Within DD-PBE0 on HSE06 geometries, Cu at the Zn position in wurtzite ZnO (charge 0, spin 1/2, about Cs symmetry, nucleus: Zn with 4 O at 1.96 to 1.99 Å, 3.17 Å from the atom with the most spin) (remark: its structure isn't quite that of the measured centre) is found to have an eQV_zz/h (⁶⁷Zn) of -3.88 MHz and a N↑ − N↓ in the atom's Voronoi cell of 0.002 electrons.
Al at the Ga position adjacent to a F interstitial defect in ZnGaInO4 [P2/m, monoclinic] (Ga and Zn ordered in rows, charge +2, spin 3/2, about C1 symmetry, nucleus: Zn with 4 O at 1.94 to 2.00 Å, 4.23 Å from the atom with the most spin) was studied in HSE06, where its eQV_zz/h (⁶⁷Zn) equals -6.93 MHz, its EFG asymmetry parameter η equals 0.33, its N↑ − N↓ in the atom's Voronoi cell equals 0.001 electrons, its spin-up minus spin-down s occupation in the atom's PAW sphere equals -0.006 electrons, its integrated p spin density inside the atomic PAW sphere equals -0.006 electrons and its atomic d spin population ρ_d (PAW sphere) equals 0.013 electrons.
Within PBEsol on HSE06 geometries, Zn at the In position in bixbyite In2O3 [Ia-3, cubic] (charge 0, spin 1/2, on the In site with 6 O at a mean 2.19 Å, about C2 symmetry, nucleus: Zn with 6 O at 2.10 to 2.20 Å, part of the defect, 2.1 Å from the atom with the most spin) (remark: a lower, rearranged state exists) is found to have an eQV_zz/h (⁶⁷Zn) of -3.31 MHz and a N↑ − N↓ in the atom's Voronoi cell of 0.049 electrons.
A substitutional Ge atom adjacent to a substitutional Zn atom in c-Si (charge -1, spin 1/2, about Cs symmetry, nucleus: Zn with 3 Si at 2.35 Å and 1 Ge at 2.55 Å, part of the defect, 2.55 Å from the atom with the most spin) was studied in r2SCAN on HSE06 geometries (remark: sensitive to the k-mesh), where its eQV_zz/h (⁶⁷Zn) equals 36.7 MHz and its N↑ − N↓ in the atom's Voronoi cell equals 0.111 electrons.